Computed values

yuanjiangite (AuSn)
functional: r2SCAN
phonon cutoff frequency: 169 cm^-1
phonon band centre: 87 cm^-1
equivalent Debye temperature for the first phonon frequency moment: 168 K
largest gap in the phonon spectrum: 0 cm^-1
zero-point vibrational energy (ZPVE): 16.3 meV per atom
specific heat at constant volume at 298 K: 0.155 J/g·K

Cr2(SO4)3 (R-3, No. 148)
functional: r2SCAN+U
phonon cutoff frequency: 1290 cm^-1
highest zone-centre LO frequency: 1285 cm^-1
phonon band centre: 534 cm^-1
equivalent Debye temperature for the first phonon frequency moment: 1025 K
largest gap in the phonon spectrum: 360 cm^-1
zero-point vibrational energy (ZPVE): 99.4 meV per atom

K3U2ZrO9 (P3m1)
functional: r2SCAN+U
phonon cutoff frequency: 836 cm^-1
highest zone-centre LO frequency: 826 cm^-1
phonon band centre: 262 cm^-1
equivalent Debye temperature for the first phonon frequency moment: 503 K
largest gap in the phonon spectrum: 223 cm^-1
zero-point vibrational energy (ZPVE): 48.8 meV per atom

C8H18BrLiN2O4 (Fdd2, No. 43)
functional: r2SCAN+rVV10
phonon cutoff frequency: 3167 cm^-1
phonon band centre: 1209 cm^-1
equivalent Debye temperature for the first phonon frequency moment: 2320 K
largest gap in the phonon spectrum: 1174 cm^-1
zero-point vibrational energy (ZPVE): 224.9 meV per atom
specific heat at constant volume at 298 K: 1.06 J/g·K

Sr2TeI2 (P-3m1, No. 164)
functional: r2SCAN+rVV10
phonon cutoff frequency: 162 cm^-1
highest zone-centre LO frequency: 162 cm^-1
phonon band centre: 88 cm^-1
equivalent Debye temperature for the first phonon frequency moment: 168 K
largest gap in the phonon spectrum: 11 cm^-1
zero-point vibrational energy (ZPVE): 16.3 meV per atom

CaPtSb (Pnma, No. 62)
functional: r2SCAN
phonon cutoff frequency: 224 cm^-1
phonon band centre: 129 cm^-1
equivalent Debye temperature for the first phonon frequency moment: 247 K
largest gap in the phonon spectrum: 0 cm^-1
zero-point vibrational energy (ZPVE): 24.0 meV per atom
specific heat at constant volume at 298 K: 0.202 J/g·K

CrH16C8O2Br2 (P-1, No. 2)
functional: r2SCAN+rVV10
phonon cutoff frequency: 3127 cm^-1
phonon band centre: 1209 cm^-1
equivalent Debye temperature for the first phonon frequency moment: 2318 K
largest gap in the phonon spectrum: 1499 cm^-1
zero-point vibrational energy (ZPVE): 224.8 meV per atom
specific heat at constant volume at 298 K: 0.729 J/g·K

AgCuZnSiTe4 (I-4)
functional: r2SCAN+rVV10
phonon cutoff frequency: 351 cm^-1
highest zone-centre LO frequency: 351 cm^-1
phonon band centre: 139 cm^-1
equivalent Debye temperature for the first phonon frequency moment: 267 K
largest gap in the phonon spectrum: 133 cm^-1
zero-point vibrational energy (ZPVE): 25.9 meV per atom